First-principles data

crystal, symmetry, case, functional, result, experiment
GeSe2, Fdd2, +2.4% biaxial strain in the (100) plane, HSE06, calculated E_g 2.56 eV, unstrained GeSe2 (amorphous): optical gap = 2.2 eV (optical absorption)
KAcCl4, P4/mmm, -, MACE-MPA-0 (machine-learned potential), average volume per atom 31.7 Å³/atom, -